IrSi [Pnma], dissolved Mg, rich limits set by the pure elements or spontaneous vacancies, ignoring other compounds
functional: PBEsol on r2SCAN geometries
remark: the same calculation in r2SCAN missed its lab check; this route is in doubt
equilibrium activation energy of diffusion by Si vacancies, from its most stable site (Ir-rich): 3.21 eV
equilibrium activation energy of diffusion by Si vacancies, from its most stable site (Si-rich): 6.98 eV

clean Co(0001) surface, F atom (bonded to N; one of 3 alike) of intact adsorbed NF3, adsorbed at a surface density of 1.19 × 10¹⁴ per cm²
functional: PBEsol ΔSCF on r2SCAN+rVV10 geometries
remark: its lab check passed, but had no case like this; at best metastable, as a reacted form is lower
core-level F 1s binding energy (from the Fermi level, calibrated to one measured line): 685.84 eV

reaction Ti(N(CH3)2)2Cl* → Ti(N(CH3)2)Cl* + N(CH3)2* on N/Ti-terminated TiN(100)
functional: harmonic transition-state theory on r2SCAN+rVV10//rev-vdW-DF2
remark: the same calculation in rev-vdW-DF2 missed its lab check on barriers
log10 of the forward rate constant in s⁻¹ (200 °C): -3.1
log10 of the forward rate constant in s⁻¹ (300 °C): -0.2
log10 of the forward rate constant in s⁻¹ (400 °C): 1.8
log10 of the backward rate constant in s⁻¹ (300 °C, per site at unit coverages): 5.4

baddeleyite (ZrO2), C substitutional on O adjacent to a Si substitutional on Zr (C(O)–Si(Zr)), charge state +3, 3-fold coordinated O site, C1 symmetry
functional: PBEsol at r2SCAN's lattice
mean distance from C to 2 O neighbours (for the defect's C): 1.349 Å
mean distance from Si to 2 O neighbours (for the defect's Si): 1.745 Å

SiCl4 on Co/Si-terminated CoSi(100) with 3.4 preadsorbed CH2CHCH2 per nm², in-plane cell area 1.17 nm²
functional: rev-vdW-DF2
remark: this method missed its lab check on clean surfaces; it binds differently on the clean surface
change in adsorption energy from the clean surface (positive if weaker): 0.26 eV

SiBr2* ⟶ SiBr* + Br* on the Si-terminated ZrSi2(021) surface (c < a < b)
functional: harmonic transition-state theory on rev-vdW-DF2
remark: this method missed its lab check on barriers
log10 of the forward rate constant in s⁻¹ (200 °C): 10.9
log10 of the forward rate constant in s⁻¹ (300 °C): 11.1
log10 of the forward rate constant in s⁻¹ (400 °C): 11.3
log10 of the backward rate constant in s⁻¹ (300 °C, per site at unit coverages): 2.8
log10 of the reaction probability per collision from the gas (300 °C): 0.0

alpha-Al2O3, F substitutional on O adjacent to a Hf substitutional on Al (F(O)–Hf(Al)), charge +1, spin 1/2, about C1 symmetry, nucleus: Al with 5 O at 1.77 to 2.03 Å, 2.8 Å from the atom with the most spin
functional: HSE
remark: the isotropic part lacks core polarization
isotropic ²⁷Al hyperfine coupling a: 151 MHz
axial ²⁷Al hyperfine coupling b (A∥ = a + 2b): 13.8 MHz

second transition state in the aqueous cleavage of the Si-N bond of SiF2-NH in the ring SiF2NH(SiH2NH)3 (a cluster model of silicon nitride) by HF2⁻, 3 further explicit waters, etchant at 1 mol/L, associative path; at this point: 2 H transfers
functional: B3LYP-D4/C-PCM
Si-N distance (bond to the leaving group): 1.717 Å
magnitude of the imaginary frequency: 993 cm-1

amorphous Nb2O5, reaction Nb-O + CH3OH → Nb-OCH3 + H-O of one molecule with one Nb-O bond, at one 2.15 Å bond picked as typical, with the attacked Nb bonded to 6 O, and the leaving O to 3 Nb at angles of 118° and 131° to the bond, with the molecule beside it, before it reacts
functional: r2SCAN+rVV10
remark: a learned potential made the glass; other bonds change too
distance from the attacked Nb to the leaving O: 2.17 Å
distance from the attacked Nb to the molecule's O: 4.35 Å
distance from the molecule's O to the transferred H: 1.00 Å
distance from the leaving O to the transferred H: 4.21 Å

the reaction Si3H8* → SiH3SiH2SiH2* + H* on Ni/Si-terminated NiSi(111) precovered with 6.9 Cl per nm², 1.16 nm² cell
functional: harmonic transition-state theory on r2SCAN+rVV10//rev-vdW-DF2
remark: the same calculation in rev-vdW-DF2 missed its lab check on clean surfaces' barriers; an adsorbed state may be short-lived
log10 of the forward rate constant in s⁻¹ (200 °C): 10.7
log10 of the forward rate constant in s⁻¹ (300 °C): 11.1
log10 of the forward rate constant in s⁻¹ (400 °C): 11.3

O3 adsorbed on InP(100)-(2×2), ending in P dimers with one H each, coverage 0.72 per nm², reacted: split into O (on In and P) and 2 × O (on P), 2 O-O bonds opened
functional: r2SCAN+rVV10
remark: not checked against measurements; other products may be lower
reactive adsorption energy from the gas (negative if exothermic): -9.88 eV

MgZnO2 [Pmc21], Cr on Mg's site, an ordered alloy
functional: HSE
remark: less sure for a partly filled d or f shell; the host's gap may be too narrow; this method missed its lab check
transition level above valence band (+2/+1): 1.85 eV
transition level below conduction band (+2/+1): 2.01 eV
transition level above valence band (+1/0): 3.26 eV
transition level below conduction band (+1/0): 0.61 eV

bare θ-TaN(0001), ending in Ta, Mo atom (in C6MoO6; bonded to 6 C, and to 2 Ta of the surface) of reacted Mo(CO)6 (split into C5MoO5 (on Ta) and CO (on Ta)), adsorbed at a surface density of 1.12 × 10¹⁴ per cm²
functional: RPBE ΔSCF on r2SCAN+rVV10 geometries
remark: not checked against measurements; the surface is metastable, as it has a lower form; other products may be lower; less sure for a transition metal in a compound
core-level Mo 3d5/2 binding-energy shift (relative to Mo bonded to 6 C in gaseous hexacarbonylmolybdenum, after adding the adsorbate-free surface's work function): -1.79 eV

the gas-phase dissociative ionization e⁻ + YCl2(OtBu) → YCl(OtBu)⁺ + Cl + 2 e⁻
functional: B2GP-PLYP-D3(BJ)//ωB97X-D3(BJ)
remark: not checked against measurements
thermochemical threshold energy at 0 K: 11.11 eV

amorphous indium gallium zinc oxide with an atomic ratio of In:Ga:Zn = 1:1:2, O atom (neighbours Zn at 1.95 Å (which has 4 O), Zn at 1.99 Å (5 O), Zn at 2.06 Å (5 O), In at 2.16 Å (6 O)), defect-free quenched configuration #6, spectral broadening 1 eV, measured ZnO peak used as the energy calibration standard
functional: r2SCAN with a full core hole
remark: not checked against measurements; a learned potential made the glass
peak cross-section of the O K-edge absorption (1st of 4 peaks): 1.14 Mb
peak cross-section of the O K-edge absorption (2nd of 4 peaks): 0.62 Mb
peak cross-section of the O K-edge absorption (3rd of 4 peaks): 0.71 Mb
peak cross-section of the O K-edge absorption (4th of 4 peaks): 0.75 Mb

the gas-phase ligand exchange Ru(acac)2(CO)2 + Al(CH3)2Cl → Ru(acac)Cl(CO)2 + Al(acac)(CH3)2, acac: acetylacetonate
functional: PBE0-D3(BJ)//ωB97X-D3(BJ)
remark: not checked against measurements
transition-state enthalpy at 298 K (relative to the separated reactants, singlet path, step 2 of 2): -77.6 kJ/mol